LaBiO2Se(010) slab in #11, 4.1 Å thick film / r²SCAN+D4 / electron affinity χ: 1.94 eV
TiMo3STe7 in Pm, neutral Mo-on-Te antisite (site 4 of 7), 24-atom cell, from the pure elements / PET-OMat-S (machine-learned potential) (remark: doubtful: it includes the strain energy of another functional's geometry) / E_f: 3.95 eV
Sr2Cu, (110)-oriented film, thickness ≈ 8 Å, Pd substituted for the outermost Cu / GGA-PBEsol / density of states within about 0.2 eV of the Fermi energy: 0.627 states/eV per atom
rock salt tin arsenide(110) slab, 16.2 Å thick film / WC / computed band-gap energy: 0.00 eV
MgZn7SeTe7 in #25 / GGA-PBEsol / bulk modulus B0: 50 GPa
Sc8Te9Se3 in #6 / r²SCAN / density ρ: 5.665 g cm⁻³ / mean distance to the closest neighbouring atom: 2.894 Å / a: 11.30 Å / lattice constant b: 3.998 Å / cell length c: 11.32 Å / β angle of the conventional unit cell: 90.09 degrees
strontium telluride(10-10) slab in #194, 4.0 Å thick film / HISS+SOC (remark: doubtful: it includes the strain energy of another functional's geometry) / E_surf: 0.42 J m-2
In4N2PAs in P3m1, neutral In vacancy (next to 4 N), 32-atom cell, from the pure elements / DFT-LDA (remark: doubtful: it includes the strain energy of another functional's geometry) / E_f: 4.44 eV